DFT results

compound  space group  system  theory  theoretical smallest direct gap [eV]
BeCd4Zn3Te8  Pm, no. 6  -1% biaxial strain parallel to (100)  PBE0@PBE  2.713